trigonal ordered PtS$_{0.75}$Te$_{1.25}$ (space group P3m1), neutral missing S atom (v$_{\mathrm{S}}$) (site 2 of 3), supercell of 36 atoms by r2SCAN+rVV10 -> mean density of states in a window of roughly ±0.4 eV centred on E$_F$ 0.363 states/eV per atom
trigonal Fe$_8$TaZrHf$_2$ (space group P3m1), neutral missing Hf atom (v$_{\mathrm{Hf}}$) (next to 12 Fe, 3 Hf and 1 Ta), supercell of 36 atoms by PBEsol -> mean density of states in a window of roughly ±0.4 eV centred on E$_F$ 1.082 states/eV per atom, near-E$_F$ spin polarization -5.57 %, net μ$_{spin}$ per cell 30.08 μ_B, highest spin magnetic moment among all atomic sites 1.655 μ_B